Simulation summary

According to DFT-PBEsol, orthorhombic LaLu2NbO7 (Cmcm) has a harmonic average of the effective mass of holes over crystal directions of 1.782 m_0.
According to vdW-DF, triclinic ZrSe2I2 (P-1) has a harmonic average of the effective mass of holes over crystal directions of 1.198 m_0.
According to BLYP, monoclinic Li2ScSbS4 (P2/m) (remark: doubtful) has a harmonic average of the effective mass of holes over crystal directions of 0.358 m_0.
At the WC level, tetragonal MgCd4S3Te2 (I-4m2) (remark: doubtful) shows a harmonic average of the effective mass of holes over crystal directions of 0.277 m_0.
At the r²SCAN+rVV10 level, a 2D form of rhombohedral PbAt2 (R-3m) (1 layer thick) shows a harmonic average of the effective mass of holes over crystal directions of 0.980 m_0.
At the hybrid DFT (HSE06) level, tetragonal K2MgSnS4 (I-42m) shows a harmonic average of the effective mass of holes over crystal directions of 1.014 m_0.
At the r²SCAN+SOC level, cubic CaHfIrGa (F-43m) shows a harmonic average of the effective mass of holes over crystal directions of 0.511 m_0.
At the DFT (r2SCAN) level, rhombohedral Mg2Zn3Se4Te (R3m) shows a harmonic average of the effective mass of holes over crystal directions of 0.468 m_0.
At the optB88-vdW level, K2LiAg3V2O8 (P-4) (remark: doubtful) shows a harmonic average of the effective mass of holes over crystal directions of 1.759 m_0.
According to DFT (r2SCAN), orthorhombic Ba6Hf3ZrO14 (Amm2) (remark: doubtful) has a harmonic average of the effective mass of holes over crystal directions of 1.467 m_0.
At the DFT (LDA) level, tetragonal LaAgOSe (P4/nmm) shows a harmonic average of the effective mass of holes over crystal directions of 0.440 m_0.
According to mBEEF, orthorhombic In2AlGa5Sb2As6 (Fmm2) has a harmonic average of the effective mass of holes over crystal directions of 0.067 m_0 and an alloy formation enthalpy from the Pmm2 parent compounds InAl3SbAs3 and InGa3SbAs3 of 4.800 meV/atom.
According to DFT (r2SCAN), rhombohedral MgLuAlO4 (R3m) (remark: doubtful) has a harmonic average of the effective mass of holes over crystal directions of 2.063 m_0.
According to r²SCAN+D4, a 2D form of hexagonal InGaS2 (P6_3mc) (3 ML) has a harmonic average of the effective mass of holes over crystal directions of 4.561 m_0.
According to r²SCAN+D3(BJ), a 2D form of rhombohedral WSTe (R3m) (4 ML) has a harmonic average of the effective mass of holes over crystal directions of 0.473 m_0.
At the LAK level, BeAg2SiTe4 (I-4) shows a harmonic average of the effective mass of holes over crystal directions of 0.307 m_0 and a median optical excitation energy of 4.301 eV.